Relaxed structures from a DFT study of interstitial Ge at the 30° Shockley partial in Si (Fd-3m)

They can include metastable forms and reference structures, such as a clean host or a free molecule. Learned potentials proposed many of the starting structures, and made any amorphous part.

The defect in the perfect supercell (GeSi576), relaxed in r2SCAN:
577
Lattice="20.0042 -18.8602 0 20.0042 18.8602 0 0 0 15.3993" pbc="T T T"
Si 20.004 -16.501 0
Si 22.227 -15.717 0
Si 15.559 -13.356 -0.001
Si 22.227 -13.359 0
Si 17.782 -12.572 -0.001
Si 24.45 -12.574 0.001
Si 11.114 -10.212 -0.001
Si 17.782 -10.215 -0.001
Si 24.448 -10.216 0.001
Si 13.336 -9.428 -0.001
Si 20.005 -9.431 -0.001
Si 26.672 -9.435 -0.001
Si 13.336 -7.072 0
Si 20.003 -7.074 -0.001
Si 8.89 -6.285 0
Si 15.559 -6.288 -0.001
Si 28.891 -6.264 0.022
Si 8.89 -3.929 0
Si 15.559 -3.931 0
Si 35.564 -3.928 0.003
Si 4.445 -3.143 0
Si 11.113 -3.145 0
Si 17.783 -3.148 0
Si 31.105 -3.125 0.01
Si 4.444 -0.786 0
Si 11.113 -0.788 0.001
Si 17.784 -0.792 0.001
Si -0.001 0.001 0
Si 6.667 -0.002 0.001
Si 13.337 -0.005 0.002
Si 20.005 -0.002 0
Si 6.667 2.354 0.001
Si 13.338 2.351 0.004
Si 20.006 2.355 0.002
Si 8.89 3.137 0.003
Si 15.564 3.127 0.007
Si 22.227 3.143 0
Si 35.563 3.147 -0.001
Si 8.891 5.493 0.004
Si 15.567 5.479 0.016
Si 22.228 5.501 0.002
Si 28.892 5.512 -0.001
Si 11.118 6.268 0.015
Si 17.785 6.278 0.008
Si 24.449 6.289 0
Si 31.117 6.292 -0.001
Si 11.142 8.622 0.029
Si 17.789 8.636 0.013
Si 24.45 8.646 0.002
Si 20.009 9.427 0.007
Si 26.672 9.434 0
Si 20.009 11.785 0.006
Si 26.672 11.791 0
Si 15.608 12.576 0.021
Si 22.229 12.574 0.002
Si 22.227 14.931 0.001
Si 17.783 15.718 0.002
Si 13.409 9.33 0.129
Si 13.46 11.691 0.196
Si 18.892 -15.716 1.924
Si 18.892 -13.359 1.924
Si 25.561 -13.361 1.926
Si 14.447 -12.571 1.924
Si 21.115 -12.574 1.925
Si 14.447 -10.214 1.924
Si 21.114 -10.217 1.925
Si 27.784 -10.22 1.925
Si 10.002 -9.427 1.924
Si 16.67 -9.43 1.924
Si 23.337 -9.431 1.925
Si 10.001 -7.07 1.925
Si 16.669 -7.073 1.924
Si 23.338 -7.074 1.92
Si 30.011 -7.086 1.927
Si 12.224 -6.286 1.924
Si 18.892 -6.289 1.923
Si 25.562 -6.287 1.916
Si 5.556 -3.927 1.925
Si 12.224 -3.93 1.925
Si 18.894 -3.933 1.924
Si 25.56 -3.928 1.919
Si 32.233 -3.927 1.919
Si 7.779 -3.144 1.925
Si 14.447 -3.147 1.925
Si 21.115 -3.145 1.922
Si 27.78 -3.135 1.922
Si 34.453 -3.141 1.925
Si 1.11 -0.786 1.925
Si 7.778 -0.788 1.926
Si 14.448 -0.79 1.927
Si 21.116 -0.787 1.924
Si 27.781 -0.778 1.92
Si 34.45 -0.783 1.921
Si 3.333 0 1.925
Si 10.001 -0.005 1.927
Si 16.673 -0.01 1.928
Si 23.338 0.001 1.921
Si 30.002 0.014 1.917
Si 36.673 0.002 1.923
Si 16.675 2.344 1.933
Si 3.334 2.357 1.925
Si 10.002 2.35 1.928
Si 23.338 2.358 1.924
Si 30.003 2.37 1.921
Si 36.673 2.359 1.923
Si 5.556 3.142 1.926
Si 12.227 3.128 1.933
Si 18.895 3.138 1.929
Si 25.559 3.148 1.923
Si 32.228 3.148 1.922
Si 12.231 5.481 1.94
Si 18.897 5.495 1.933
Si 25.56 5.505 1.925
Si 32.229 5.505 1.923
Si 7.78 6.283 1.927
Si 21.117 6.285 1.928
Si 27.781 6.295 1.923
Si 21.12 8.643 1.931
Si 27.783 8.651 1.924
Si 10.006 9.414 1.933
Si 16.691 9.413 1.949
Si 23.34 9.432 1.927
Si 16.696 11.776 1.947
Si 23.34 11.789 1.927
Si 18.911 12.568 1.94
Si 25.561 12.577 1.925
Si 18.895 14.928 1.928
Si 21.116 15.717 1.926
Si 32.224 -6.283 1.958
Si 14.471 6.214 1.968
Si 14.502 8.547 2.021
Si 20.004 -16.502 3.849
Si 22.227 -15.717 3.85
Si 15.558 -13.357 3.849
Si 22.227 -13.36 3.85
Si 17.781 -12.573 3.849
Si 11.113 -10.213 3.849
Si 17.781 -10.216 3.849
Si 24.45 -10.217 3.849
Si 13.336 -9.429 3.849
Si 20.003 -9.431 3.849
Si 26.674 -9.432 3.849
Si 13.334 -7.072 3.849
Si 20.003 -7.074 3.847
Si 26.671 -7.074 3.842
Si 15.556 -6.288 3.848
Si 22.226 -6.287 3.845
Si 28.894 -6.287 3.844
Si 15.559 -3.932 3.85
Si 22.226 -3.93 3.847
Si 28.896 -3.928 3.843
Si 35.564 -3.931 3.85
Si 17.782 -3.15 3.849
Si 24.449 -3.143 3.844
Si 31.117 -3.139 3.842
Si 24.448 -0.785 3.845
Si 31.115 -0.779 3.838
Si 37.785 -0.786 3.849
Si -0.001 0 3.85
Si 20.004 -0.003 3.849
Si 26.669 0.005 3.845
Si 33.339 0.003 3.845
Si 26.67 2.363 3.847
Si 33.339 2.361 3.846
Si 22.227 3.144 3.849
Si 35.562 3.145 3.848
Si 28.891 3.154 3.844
Si 28.892 5.51 3.847
Si 24.449 6.291 3.849
Si 31.116 6.291 3.847
Si 26.671 9.438 3.848
Si 24.45 -12.574 3.85
Si 8.89 -6.285 3.85
Si 8.89 -3.929 3.85
Si 4.446 -3.142 3.851
Si 11.113 -3.146 3.851
Si 4.445 -0.785 3.85
Si 11.113 -0.79 3.852
Si 17.784 -0.795 3.851
Si 6.668 0 3.851
Si 13.337 -0.01 3.854
Si 13.34 2.345 3.858
Si 6.668 2.357 3.851
Si 20.006 2.354 3.853
Si 8.892 3.14 3.852
Si 15.57 3.109 3.87
Si 8.892 5.498 3.853
Si 15.578 5.456 3.885
Si 22.228 5.501 3.852
Si 11.117 6.278 3.857
Si 17.788 6.276 3.861
Si 11.119 8.636 3.859
Si 17.799 8.636 3.87
Si 24.451 8.648 3.851
Si 13.344 9.414 3.878
Si 20.017 9.427 3.862
Si 13.341 11.777 3.861
Si 20.019 11.785 3.862
Si 26.671 11.793 3.85
Si 15.562 12.57 3.856
Si 22.236 12.575 3.856
Si 22.229 14.932 3.852
Si 17.782 15.716 3.851
Si 18.892 -15.716 5.774
Si 18.893 -13.359 5.774
Si 25.561 -13.36 5.775
Si 14.447 -12.571 5.773
Si 21.115 -12.574 5.774
Si 14.447 -10.214 5.774
Si 21.115 -10.217 5.773
Si 27.785 -10.217 5.776
Si 10.002 -9.426 5.774
Si 16.669 -9.43 5.774
Si 23.337 -9.431 5.773
Si 10.002 -7.07 5.775
Si 16.667 -7.074 5.772
Si 23.335 -7.073 5.769
Si 30.007 -7.075 5.767
Si 12.224 -6.287 5.775
Si 18.889 -6.29 5.77
Si 25.557 -6.286 5.765
Si 32.228 -6.287 5.765
Si 5.557 -3.927 5.776
Si 12.225 -3.931 5.775
Si 18.892 -3.933 5.774
Si 25.56 -3.928 5.769
Si 32.228 -3.927 5.766
Si 7.78 -3.143 5.776
Si 14.448 -3.149 5.776
Si 21.114 -3.144 5.771
Si 27.782 -3.141 5.768
Si 34.45 -3.142 5.771
Si 1.111 -0.785 5.775
Si 7.779 -0.786 5.776
Si 14.45 -0.794 5.778
Si 21.115 -0.788 5.773
Si 27.782 -0.782 5.767
Si 34.45 -0.784 5.77
Si 3.333 0.001 5.775
Si 10.002 -0.002 5.777
Si 16.676 -0.019 5.782
Si 23.335 0.002 5.77
Si 30.002 0.012 5.76
Si 36.673 0.001 5.773
Si 16.681 2.332 5.788
Si 3.334 2.358 5.775
Si 10.003 2.355 5.777
Si 23.337 2.359 5.773
Si 30.002 2.369 5.766
Si 36.673 2.359 5.773
Si 5.557 3.143 5.775
Si 12.227 3.136 5.779
Si 18.897 3.136 5.78
Si 32.227 3.149 5.77
Si 25.557 3.15 5.77
Si 12.228 5.493 5.782
Si 18.899 5.494 5.784
Si 25.559 5.507 5.773
Si 32.227 5.506 5.772
Si 7.78 6.285 5.777
Si 14.452 6.275 5.788
Si 21.12 6.284 5.78
Si 27.779 6.301 5.768
Si 14.451 8.635 5.801
Si 21.126 8.642 5.783
Si 27.782 8.655 5.772
Si 10.005 9.427 5.779
Si 16.673 9.427 5.786
Si 23.345 9.432 5.779
Si 16.675 11.786 5.782
Si 23.344 11.789 5.781
Si 18.896 12.573 5.779
Si 25.564 12.577 5.778
Si 18.894 14.931 5.776
Si 21.116 15.718 5.776
Si 20.004 -16.502 7.699
Si 22.227 -15.716 7.7
Si 15.558 -13.356 7.698
Si 22.227 -13.359 7.699
Si 17.781 -12.573 7.698
Si 24.449 -12.574 7.7
Si 11.114 -10.211 7.698
Si 17.781 -10.216 7.698
Si 24.448 -10.216 7.698
Si 13.337 -9.428 7.699
Si 20.003 -9.431 7.698
Si 26.67 -9.43 7.699
Si 13.336 -7.072 7.7
Si 19.997 -7.074 7.694
Si 26.663 -7.072 7.69
Si 8.892 -6.285 7.701
Si 15.559 -6.289 7.7
Si 22.215 -6.287 7.689
Si 28.885 -6.286 7.684
Si 8.891 -3.929 7.7
Si 15.56 -3.933 7.701
Si 22.224 -3.929 7.695
Si 28.893 -3.924 7.694
Si 35.562 -3.928 7.697
Si 17.784 -3.152 7.702
Si 4.445 -3.142 7.7
Si 11.114 -3.145 7.7
Si 24.445 -3.14 7.691
Si 31.113 -3.124 7.684
Si 4.445 -0.785 7.7
Si 11.114 -0.788 7.701
Si 17.786 -0.797 7.705
Si 24.446 -0.782 7.693
Si 31.111 -0.767 7.684
Si 37.785 -0.784 7.698
Si -0.001 0.001 7.699
Si 6.668 0 7.7
Si 13.337 -0.006 7.702
Si 20.006 -0.004 7.7
Si 26.665 0.01 7.687
Si 33.337 0.008 7.693
Si 6.668 2.357 7.701
Si 13.339 2.35 7.704
Si 20.008 2.353 7.704
Si 26.669 2.367 7.692
Si 33.339 2.364 7.695
Si 8.891 3.142 7.702
Si 15.564 3.128 7.704
Si 22.228 3.142 7.701
Si 35.562 3.147 7.697
Si 28.885 3.17 7.68
Si 8.892 5.5 7.703
Si 15.565 5.484 7.707
Si 22.23 5.5 7.704
Si 28.889 5.521 7.689
Si 11.116 6.282 7.704
Si 17.784 6.283 7.706
Si 24.451 6.29 7.7
Si 31.116 6.293 7.696
Si 11.119 8.64 7.702
Si 17.788 8.642 7.708
Si 24.453 8.646 7.703
Si 13.34 9.429 7.718
Si 20.009 9.429 7.704
Si 26.674 9.435 7.701
Si 13.334 11.791 7.679
Si 20.005 11.786 7.704
Si 26.674 11.791 7.702
Si 15.555 12.574 7.7
Si 22.227 12.575 7.703
Si 22.227 14.932 7.701
Si 17.78 15.718 7.7
Si 18.893 -15.714 9.623
Si 18.893 -13.357 9.624
Si 25.56 -13.361 9.625
Si 14.448 -12.568 9.622
Si 21.115 -12.573 9.624
Si 14.449 -10.212 9.623
Si 21.115 -10.216 9.623
Si 27.777 -10.218 9.626
Si 10.003 -9.427 9.624
Si 16.672 -9.429 9.624
Si 23.336 -9.43 9.622
Si 10.003 -7.071 9.625
Si 16.671 -7.073 9.624
Si 23.321 -7.072 9.612
Si 29.991 -7.083 9.604
Si 12.225 -6.286 9.625
Si 18.893 -6.29 9.624
Si 25.534 -6.282 9.601
Si 32.196 -6.247 9.587
Si 5.556 -3.928 9.625
Si 12.225 -3.93 9.625
Si 18.895 -3.935 9.625
Si 25.555 -3.925 9.615
Si 32.215 -3.886 9.619
Si 7.779 -3.143 9.625
Si 14.448 -3.146 9.626
Si 21.115 -3.145 9.622
Si 27.773 -3.125 9.611
Si 34.446 -3.131 9.613
Si 1.11 -0.785 9.624
Si 7.779 -0.787 9.625
Si 14.449 -0.79 9.627
Si 21.117 -0.788 9.624
Si 27.776 -0.767 9.61
Si 34.45 -0.774 9.619
Si 3.333 0 9.625
Si 10.002 -0.003 9.626
Si 16.672 -0.007 9.627
Si 23.338 0.001 9.621
Si 36.674 0.006 9.622
Si 29.983 0.057 9.582
Si 16.674 2.349 9.63
Si 3.333 2.357 9.624
Si 10.002 2.354 9.626
Si 23.339 2.358 9.624
Si 29.994 2.399 9.601
Si 36.674 2.363 9.622
Si 5.556 3.142 9.625
Si 12.226 3.136 9.628
Si 18.895 3.139 9.627
Si 25.56 3.148 9.621
Si 32.227 3.154 9.618
Si 12.227 5.492 9.628
Si 18.896 5.497 9.63
Si 25.561 5.505 9.624
Si 32.229 5.51 9.621
Si 7.778 6.285 9.627
Si 14.454 6.265 9.628
Si 21.117 6.286 9.628
Si 27.782 6.294 9.622
Si 14.46 8.618 9.629
Si 21.118 8.643 9.629
Si 27.784 8.65 9.625
Si 9.995 9.42 9.618
Si 16.672 9.424 9.632
Si 23.339 9.432 9.627
Si 16.667 11.784 9.625
Si 23.338 11.789 9.627
Si 18.891 12.573 9.628
Si 25.561 12.576 9.626
Si 18.892 14.931 9.624
Si 21.115 15.717 9.625
Si 13.407 11.754 11.4
Si 20.004 -16.5 11.549
Si 22.227 -15.717 11.549
Si 15.561 -13.351 11.548
Si 22.227 -13.359 11.549
Si 17.784 -12.569 11.549
Si 24.449 -12.575 11.55
Si 11.114 -10.213 11.549
Si 17.784 -10.213 11.549
Si 24.45 -10.217 11.547
Si 13.337 -9.428 11.549
Si 20.006 -9.43 11.549
Si 13.336 -7.072 11.549
Si 20.005 -7.074 11.549
Si 26.636 -7.067 11.521
Si 8.891 -6.285 11.55
Si 15.559 -6.288 11.549
Si 22.226 -6.287 11.546
Si 28.859 -6.25 11.496
Si 8.891 -3.929 11.55
Si 22.226 -3.93 11.547
Si 28.898 -3.888 11.533
Si 35.565 -3.909 11.54
Si 17.783 -3.148 11.549
Si 24.448 -3.141 11.543
Si 31.099 -3.014 11.517
Si 4.444 -0.786 11.55
Si 24.45 -0.784 11.546
Si 37.786 -0.779 11.547
Si 31.092 -0.681 11.502
Si 0 0.003 11.549
Si 6.667 -0.002 11.55
Si 20.005 -0.002 11.549
Si 26.67 0.008 11.542
Si 33.339 0.023 11.539
Si 26.671 2.365 11.546
Si 33.344 2.375 11.545
Si 22.227 3.143 11.549
Si 28.892 3.155 11.543
Si 35.566 3.155 11.547
Si 28.893 5.51 11.548
Si 24.449 6.289 11.55
Si 31.117 6.291 11.547
Si 11.106 8.631 11.543
Si 26.672 9.434 11.549
Si 17.786 15.724 11.549
Si 26.669 -9.428 11.55
Si 15.56 -3.931 11.55
Si 4.444 -3.143 11.55
Si 11.114 -3.144 11.55
Si 11.114 -0.788 11.551
Si 17.784 -0.792 11.551
Si 13.337 -0.004 11.552
Si 6.666 2.354 11.55
Si 13.337 2.353 11.553
Si 20.006 2.355 11.552
Si 8.89 3.138 11.551
Si 15.562 3.134 11.555
Si 8.888 5.494 11.552
Si 15.563 5.49 11.558
Si 22.228 5.501 11.552
Si 11.112 6.275 11.551
Si 17.784 6.281 11.555
Si 17.784 8.638 11.556
Si 24.45 8.646 11.551
Si 13.343 9.388 11.576
Si 20.005 9.428 11.555
Si 20.004 11.786 11.553
Si 26.672 11.791 11.55
Si 15.59 12.597 11.564
Si 22.226 12.574 11.552
Si 22.226 14.931 11.55
Si 31.596 -5.717 12.372
Si 29.84 -7.106 13.447
Si 18.895 -15.712 13.474
Si 18.895 -13.356 13.474
Si 25.554 -13.371 13.475
Si 14.448 -12.57 13.474
Si 21.117 -12.572 13.474
Si 14.448 -10.213 13.474
Si 21.118 -10.215 13.474
Si 27.768 -10.24 13.477
Si 10.002 -9.427 13.474
Si 16.671 -9.429 13.474
Si 23.341 -9.429 13.473
Si 10.002 -7.071 13.474
Si 16.67 -7.073 13.474
Si 23.337 -7.072 13.473
Si 12.225 -6.287 13.474
Si 18.893 -6.289 13.473
Si 25.557 -6.285 13.463
Si 5.556 -3.928 13.475
Si 12.225 -3.93 13.475
Si 18.894 -3.932 13.474
Si 25.558 -3.927 13.467
Si 32.221 -3.76 13.451
Si 7.779 -3.143 13.475
Si 14.448 -3.146 13.475
Si 21.116 -3.144 13.472
Si 27.776 -3.13 13.46
Si 34.474 -3.125 13.471
Si 1.108 -0.787 13.474
Si 7.779 -0.786 13.475
Si 14.448 -0.79 13.476
Si 21.116 -0.787 13.474
Si 27.782 -0.773 13.468
Si 34.453 -0.769 13.466
Si 3.331 -0.003 13.475
Si 10.002 -0.002 13.476
Si 16.672 -0.008 13.476
Si 23.338 0.001 13.471
Si 30 0.024 13.465
Si 36.676 0.011 13.471
Si 16.674 2.348 13.479
Si 3.33 2.353 13.475
Si 10.002 2.354 13.476
Si 23.338 2.359 13.474
Si 30.001 2.376 13.473
Si 36.677 2.367 13.472
Si 5.552 3.135 13.475
Si 12.226 3.139 13.478
Si 18.894 3.139 13.477
Si 25.56 3.148 13.472
Si 32.228 3.151 13.471
Si 12.227 5.496 13.481
Si 18.895 5.497 13.48
Si 25.561 5.505 13.474
Si 32.229 5.507 13.473
Si 7.771 6.268 13.477
Si 14.457 6.266 13.49
Si 21.116 6.285 13.477
Si 27.782 6.294 13.473
Si 14.46 8.619 13.52
Si 21.117 8.643 13.479
Si 27.783 8.65 13.474
Si 10.009 9.389 13.491
Si 16.676 9.414 13.486
Si 23.339 9.431 13.476
Si 16.679 11.773 13.486
Si 23.338 11.788 13.476
Si 18.897 12.572 13.48
Si 25.56 12.576 13.475
Si 18.891 14.93 13.476
Si 21.114 15.716 13.475
Ge 12.303 11.143 13.603
Si 26.672 -7.076 15.387
Si 22.224 -6.287 15.396
Si 22.227 -3.93 15.397
Si 28.887 -3.91 15.39
Si 24.449 -3.142 15.394
Si 24.449 -0.784 15.396
Si 31.111 -0.769 15.391
Si 37.784 -0.783 15.397
Si 26.67 0.007 15.394
Si 33.339 0.004 15.394
Si 26.671 2.364 15.397
Si 33.339 2.362 15.396
Si 28.891 3.157 15.398
